Computed values

Crystal  Space group  Theory  Result
SrCa₅Pt₃Li₃  Cm  r2SCAN meta-GGA  mean nearest-neighbour (NN) distance of strontium for a coordination number of 6 3.201 Å; mean nearest-neighbour (NN) distance of calcium for a coordination number of 6 3.073 Å
Sr₂YAgSe₄  P2/m  HSE06 hybrid DFT  mean nearest-neighbour (NN) distance of strontium for a coordination number of 6 3.094 Å
Sr₂SnTe₃  C2/c  HSE06 hybrid DFT  mean nearest-neighbour (NN) distance of strontium for a coordination number of 6 3.333 Å
BaSr₃SeTe₃  Amm2  r2SCAN meta-GGA  mean nearest-neighbour (NN) distance of strontium for a coordination number of 6 3.331 Å
Sr5CaSeTe5  Cm  HSE06 hybrid DFT  mean nearest-neighbour (NN) distance of strontium for a coordination number of 6 3.303 Å; mean nearest-neighbour (NN) distance of calcium for a coordination number of 6 3.233 Å
Ba3Sr2CaO6  C2  HSE06 hybrid DFT  mean nearest-neighbour (NN) distance of strontium for a coordination number of 6 2.616 Å; mean nearest-neighbour (NN) distance of barium for a coordination number of 6 2.715 Å
ordered Ba₀.₃₇₅Sr₀.₆₂₅S  Amm2  HSE06 hybrid DFT  mean nearest-neighbour (NN) distance of strontium for a coordination number of 6 3.081 Å
SrCa₂As₂P  Amm2  HSE06 hybrid DFT  mean nearest-neighbour (NN) distance of strontium for a coordination number of 6 3.100 Å
BaSrBi₂Cu₂S₆  Amm2  r2SCAN meta-GGA  mean nearest-neighbour (NN) distance of strontium for a coordination number of 6 3.089 Å